DFT results

Crystal  Method  Remark  Thermochemical threshold energy at 0 K [eV]
gas-phase ion-pair formation e⁻ + Ru(allyl)I(CO)3 → Ru(allyl)I(CO)2⁻ + CO⁺ + e⁻  ωB97M-V//ωB97X-D3(BJ)  not checked against measurements  13.49
gas-phase dissociative ionization e⁻ + SiCpF2 → SiCpF + F⁺ + 2 e⁻  r²SCAN-D4//ωB97X-D3(BJ)  not checked against measurements  22.04
the gas-phase dissociative ionization e⁻ + AsH2(SMe) → AsH(SMe)⁺ + H + 2 e⁻  r²SCAN-D4//ωB97X-D3(BJ)  not checked against measurements  10.38
the gas-phase dissociative electron attachment e⁻ + MoO2HCl → Mo(O)HCl⁻ + O  ωB97M-V//ωB97X-D3(BJ)  not checked against measurements; unsure, as CCSD(T) disagrees  4.23
reaction WO(OH)(g) + e⁻ → WO(g) + OH⁻(g)  PBE0-D3(BJ)//ωB97X-D3(BJ)  not checked against measurements; a ground state's spin is unsure  3.41
the gas-phase dissociative electron attachment e⁻ + InCp → In + Cp⁻  r²SCAN-D4//ωB97X-D3(BJ)  not checked against measurements  1.43
gas-phase dissociative electron attachment e⁻ + GeCl3(NEt2) → GeCl3 + NEt2⁻  ωB97M-V//ωB97X-D3(BJ)  not checked against measurements  2.36
the gas-phase dissociative ionization e⁻ + Ca(allyl) → Ca + allyl⁺ + 2 e⁻  PBE0-D3(BJ)//ωB97X-D3(BJ)  not checked against measurements  9.82
gas-phase dissociative electron attachment e⁻ + La(tBu)Cl2 → La(tBu)Cl⁻ (rearranged) + Cl  r²SCAN-D4//ωB97X-D3(BJ)  not checked against measurements  4.62
B⁻ formation from gaseous B(SH) by electron attachment with loss of neutral SH  ωB97M-V//ωB97X-D3(BJ)  not checked against measurements  3.86
gas-phase DEA reaction InF2(NH2) + e⁻ → InF(NH2) + F⁻  r²SCAN-D4//ωB97X-D3(BJ)  not checked against measurements  1.23
the gas-phase dissociative electron attachment e⁻ + GaS → Ga⁻ + S  PBE0-D3(BJ)//ωB97X-D3(BJ)  not checked against measurements; an atom's spin-orbit lowering may be too small  3.28